{"compound": "Ga4Te3Se", "space_group": "P3m1", "method": "DFT (PBE)", "computed bandgap [eV]": 0.28}
{"compound": "trigonal Pb6SeTe5", "space_group": "P-3m1, trigonal", "method": "HSE06@PBE", "computed bandgap [eV]": 0.99}
{"compound": "monoclinic Sn2CdO3", "space_group": "Cm, monoclinic", "method": "HSE06@PBE", "computed bandgap [eV]": 1.56}
{"compound": "InAlAsSb", "space_group": "P3m1", "system": "(11-20) surface, 6.5 Å film", "method": "r2SCAN meta-GGA", "computed bandgap [eV]": 1.06}